| compound | case | theory | remark | defect transition level (+2/+1) above E_V of GaN [eV] |
|---|---|---|---|---|
| O on N's site with added H near the interface of pseudomorphic Al0.25Ga0.75N on GaN(0001) | 3.4 Å into the Al0.25Ga0.75N from interface 1, the Ga face, (0001), of GaN against Al0.25Ga0.75N | HSE06 | one site in one model; one charge is only metastable; its depth differs with its charge; this method missed its lab check | 3.35 |